Calculated properties

| formula | case | method | remark | XPS chemical shift of P 2p3/2 vs. P bonded to 3 H in PH₃(g) (adsorbate-free surface work function added) [eV] |
|---|---|---|---|---|
| uncovered (0001) face of ruthenium | P atom (bonded to 3 H, and to Ru of the surface) of intact adsorbed PH3, 0.99 nm⁻² coverage | PBEsol ΔSCF on r2SCAN+rVV10 geometries | not checked against measurements; at best metastable, as a reacted form is lower | -1.32 |